Q: What does r2SCAN+rVV10 give for a neutral C atom on Si's site in 2×1 reconstruction of the clean Si(001) surface (2.36 nm² slab cell) (remark: this method missed its lab check)?
A: The second-layer (first subsurface layer) segregation energy, referenced to the ninth layer, negative if favourable is -0.29 eV.

Q: What does rev-vdW-DF2//r2SCAN+rVV10 give for a neutral Te atom on Ge's site in hydrogen-passivated germanium (001) surface with 2×1 periodicity (1.28 nm² slab cell) (remark: r2SCAN+rVV10 missed its lab check)?
A: The second-layer (first subsurface layer) segregation energy, referenced to the ninth layer, negative if favourable is -0.40 eV, the layer-9-to-layer-3 segregation energy, inter-row position, negative values favour segregation is -0.18 eV, the segregation energy from layer 9 to layer 4 (between dimer rows), negative if favorable is -0.18 eV, the E(layer 4, under a dimer row) − E(layer 9) is 0.07 eV, the energy change on moving the atom from the ninth to the sixth layer is -0.02 eV and the ΔE_seg (ninth layer to top layer, H of that site removed as ½ H2), negative if favourable is -1.65 eV.